Computed values

triclinic ordered ZnAs1.25P0.75 (space group P1) / HSE (remark: doubtful: it includes the strain energy of another functional's geometry) / excess enthalpy over a mechanical mixture of Pna21 ZnP2 and Pna21 ZnAs2 18.82 meV atom⁻¹